When La2AlGe (space group Amm2) is calculated with r²SCAN, the mass per unit volume is 5.55 g cm⁻³, the decomposition energy ΔEd (compound minus competing phases) is 33 meV/atom, the E_coh per atom is 4.58 eV/atom and the electronic DOS g(EF) is 0.57 per eV per atom.

When BaGaBi2 (space group No. 139) is calculated with r2SCAN+rVV10, the mass per unit volume is 7.93 g cm⁻³, the decomposition energy ΔEd (compound minus competing phases) is 78 meV/atom, the E_coh per atom is 3.15 eV/atom and the electronic DOS g(EF) is 0.31 per eV per atom.

When Hg8Cd3TaTe8S4 (space group No. 8) is calculated with r2SCAN+rVV10, the mass per unit volume is 7.18 g cm⁻³, the decomposition energy ΔEd (compound minus competing phases) is 197 meV/atom, the E_coh per atom is 2.33 eV/atom and the electronic DOS g(EF) is 0.16 per eV per atom.

We ran r²SCAN on Sc6Sb5Se (space group C2/m) and found that its mass per unit volume is 5.39 g cm⁻³, its decomposition energy ΔEd (compound minus competing phases) is 3 meV/atom, its E_coh per atom is 4.53 eV/atom and its electronic DOS g(EF) is 0.23 per eV per atom.

We ran r²SCAN on Mg7GeSb8F40 (space group P1) and found that its mass per unit volume is 4.16 g cm⁻³, its decomposition energy ΔEd (compound minus competing phases) is 59 meV/atom and its E_coh per atom is 4.20 eV/atom.

We ran r²SCAN on Pd5HgP (space group No. 123) and found that its mass per unit volume is 11.57 g cm⁻³, its decomposition energy ΔEd (compound minus competing phases) is -32 meV/atom, its E_coh per atom is 3.89 eV/atom and its electronic DOS g(EF) is 0.35 per eV per atom.

We ran r2SCAN0 on Pd8Pt7WF48 (space group No. 148) and found that its mass per unit volume is 6.51 g cm⁻³ and its decomposition energy ΔEd (compound minus competing phases) is 36 meV/atom.

We ran r²SCAN on Sr4CoIr3O12 (space group No. 2) and found that its mass per unit volume is 8.04 g cm⁻³, its decomposition energy ΔEd (compound minus competing phases) is 26 meV/atom, its E_coh per atom is 5.25 eV/atom and its electronic DOS g(EF) is 0.22 per eV per atom.

When pyrite-type ZnSe2 is calculated with r2SCAN+rVV10, the mass per unit volume is 6.01 g cm⁻³, the decomposition energy ΔEd (compound minus competing phases) is 107 meV/atom and the E_coh per atom is 2.81 eV/atom.

We ran r²SCAN on Ta2Al4C5 (space group No. 166) and found that its mass per unit volume is 7.13 g cm⁻³, its decomposition energy ΔEd (compound minus competing phases) is 44 meV/atom, its E_coh per atom is 6.56 eV/atom and its electronic DOS g(EF) is 0.13 per eV per atom.

When SmNiSb2 (space group No. 129) is calculated with r²SCAN, the mass per unit volume is 8.18 g cm⁻³, the decomposition energy ΔEd (compound minus competing phases) is 48 meV/atom and the electronic DOS g(EF) is 0.57 per eV per atom.

Experiment gives TiSi2 (orthorhombic, Fddd) a density of 3.9 g/cm³. We ran r²SCAN on TiSi2 (space group No. 181) (nonmagnetic calculation) and found that its mass per unit volume is 4.12 g cm⁻³, its E_coh per atom is 5.18 eV/atom and its electronic DOS g(EF) is 0.387 per eV per atom.